crystal  space group  system  method  remark  result
monoclinic HfO2  P2_1/c, monoclinic  C–N defect pair (C_O–N_O), lowest-energy configuration for each charge state  DFT-HSE06  not checked against measurements  relaxation volume (charge +3, Fermi level at the valence band top) 5.1 Å³; relaxation volume (charge +3, Fermi level at the conduction band bottom) 5.2 Å³; slope of the formation energy with tensile biaxial strain in the (001) plane (charge +3, Fermi level at the valence band top) -67 meV/%; slope of the formation energy with tensile strain under uniaxial stress along [100] (charge +3, Fermi level at the valence band top) 35 meV/%
binding of Cl⁻ to [Ge(H2O)4]²⁺ in water to give [GeCl(H2O)2]⁺ and 2 H2O  -  -  LC-ωPBE-D3(BJ)/SMD//B3LYP-D4 with no outer waters  the same calculation in ωB97M-V/SMD missed its lab check; the method's mean absolute error on like measurements is 8.8 log units  log10 of the binding constant at 25 °C 16.2
Hf0.5Zr0.5O2 in the orthorhombic Pbcn structure with 3.12% Lu and 3.12% Ta substitution on the cation sublattice  -  cell and ions relaxed to zero stress, single Hf15Zr15LuTaO64 SQS cell  r²SCAN+rVV10  -  effective coordination number of Lu 5.9; mean bond length of Lu 2.190 Å; effective coordination number of Hf 5.8; mean bond length of Hf 2.080 Å; effective coordination number of Zr 5.8; mean bond length of Zr 2.095 Å
reaction Ru(C2H5)Cp(CO)2* → RuCp(CO)2* + C2H5* on Ru(0001) precovered with 7.5 NH per nm²  -  1.59 nm² of surface per periodic cell  harmonic transition-state theory on optB88-vdW//rev-vdW-DF2  the same calculation in rev-vdW-DF2 missed its lab check on clean surfaces' barriers; may be too fast, as any rise to the separated fragments isn't counted  log10 of the forward rate constant in s⁻¹ (200 °C) 3.0; log10 of the forward rate constant in s⁻¹ (300 °C) 4.7; log10 of the forward rate constant in s⁻¹ (400 °C) 5.9; log10 of the reaction probability per collision from the gas (300 °C, if the layer doesn't block it) -0.1
the aqueous cleavage of the Si-H bond of Si(SiH3)(SnH3)(OH)-H (a cluster model of SiGeSn) by F⁻  -  3 further explicit waters, etchant at 1 mol/L  ωB97M-V/SMD//B3LYP-D4  this method missed its lab check  Gibbs energy of the reactant complex relative to the separated reactants (25 °C) 21.2 kJ/mol; Gibbs energy of the product complex relative to the separated reactants (25 °C) -40.9 kJ/mol
InN  -  Ge atom occupying an In lattice site (Ge_In), charge state +1, free-carrier scattering neglected, directionally averaged  PBEsol (partly with r²SCAN force constants) + T-matrix and Boltzmann transport  the same calculation in r2SCAN missed its lab check on dopants that give free carriers; the defect's scattering is probably a little low; the host's gap nearly or wholly closes in this functional  lattice thermal conductivity at 300 K (1e17 defects/cm³) 112 W/(m K); lattice thermal conductivity at 300 K (1e18 defects/cm³) 111 W/(m K); lattice thermal conductivity at 300 K (1e19 defects/cm³) 100 W/(m K); lattice thermal conductivity at 300 K (1e20 defects/cm³) 67.2 W/(m K); lattice thermal conductivity at 300 K (1e21 defects/cm³) 29.5 W/(m K)
Al(CH3CH(CH2)CH3)3 adsorbed on Al-terminated θ-CuAl2(001) precovered with 15.9 Al per nm²  -  1.83 nm² of surface per periodic cell  rev-vdW-DF2  the surface itself rearranges; a bond is so stretched that an adsorbate may be little more than its pieces; an adsorbed state may be short-lived  shortest bond from adsorbate Al to surface Al 2.66 Å; shortest bond from adsorbate C to surface Al 2.06 Å; longest Al-C bond length within the adsorbate 2.00 Å; longest C-C bond length within the adsorbate 1.55 Å
wurtzite AlN with Li on 8.33% of the cation sites and Ti on 16.7% of the cation sites  -  stress-free, one quasi-random Al36Ti8Li4N48 cell, single domain  DFT-PBEsol  the same calculation in r2SCAN+rVV10 missed its lab check  piezoelectric constant d33 14.1 pm/V; piezoelectric constant d31 -4.9 pm/V; piezoelectric constant d15 -2.6 pm/V; piezoelectric constant d33,f of a clamped film (along c) 9.17 pm/V